When MgCaNH [I41md] ((100) biaxial strain, ε∥ = +1.5%, ε⊥ = 0) is calculated with PBE, the average nearest-neighbour interatomic distance is 2.232 Å, the min. Ca–1NN distance is 2.323 Å and the d_max from Ca to its first coordination shell is 2.733 Å.

We ran PBE on In2GeSiO7 [Pm] (on the lattice of Y2GeSiO7) and found that its average nearest-neighbour interatomic distance is 1.778 Å and its average distance from the In site to its 7 nearest neighbors is 2.384 Å.

We ran PBEsol on Al4Ga4P7Sb [Pm] (lattice fixed to that of Ga4Al4As7Sb) and found that its average nearest-neighbour interatomic distance is 2.450 Å and its average distance from the P site to its 4 nearest neighbors is 2.462 Å.

We ran PBEsol on GeSiO4 [Cmmm] (+2.4% biaxial strain in the (001) plane, other dimensions held) and found that its average nearest-neighbour interatomic distance is 1.834 Å, its min. Si–1NN distance is 1.806 Å and its d_max from Si to its first coordination shell is 1.857 Å.